Computed values

With HISS, we obtain for tetragonal HfPd₆Cd (P4/mmm, #123) (constrained to the HfPd₆In lattice) a calculated band gap of 0.00 eV. In experiments on CuBr (F-43m) at ambient pressure, the band gap is 3.0 eV. With DD-r2SCANH, we obtain for gamma-CuBr (at 1.5 GPa) a calculated smallest direct gap of 1.849 eV.